First-principles data

According to HISS, near-interfacial oxygen vacancy in the SiO2/Si(111) system (within a-SiO2, 2.4 Å beyond interface 1, first shell of 2 Si) (remark: one site in one model; a metastable level in HSE06; the carrier is trapped on other atoms nearby; its rebonding leaves an atom further out short of a bond; the same calculation in HSE06 missed its lab check) has an E(+2/+1) − EV, with EV of Si of 0.08 eV.
According to HISS, an N vacancy with added O near the Si2N2O/Si(001) interface (in the silicon, 0.2 Å away from interface 1) (remark: one site in one model; the same calculation in HSE06 missed its lab check) has an E(+1/0) − EV, with EV of Si of 0.88 eV.